First-principles data

rhombohedral ordered Ba₀.₅Sr₀.₅SnF₆ (R-3m) by r²SCAN (remark: doubtful: the cell and its end members may not have kept one structure) => energy relative to the composition-weighted average of BaSnF₆ and SrSnF₆ in their R-3m forms -0.427 meV per atom